Calculated properties

Within HSE06 with spin-orbit coupling, delafossite CuGaO2 [R-3m] is found to have a VBM spin splitting (HSE06) of 0.000 meV, a Rashba spin-orbit coupling parameter at the top of the valence band in HSE06 of 0.00 eV Å, a conduction-band-edge spin splitting calculated with HSE06 of 0.000 meV, a HSE06 Rashba coefficient αR at the CBM of 0.00 eV Å and a valley splitting energy at the top of the valence band with the HSE06 hybrid functional of 0.000 meV.

Within HSE06 with spin-orbit coupling, Cs2NiSb2 [Cmcm] is found to have a VBM spin splitting (HSE06) of 0.000 meV, a Rashba spin-orbit coupling parameter at the top of the valence band in HSE06 of 0.00 eV Å, a conduction-band-edge spin splitting calculated with HSE06 of 0.000 meV, a HSE06 Rashba coefficient αR at the CBM of 0.00 eV Å and a valley splitting energy at the top of the valence band with the HSE06 hybrid functional of 0.000 meV.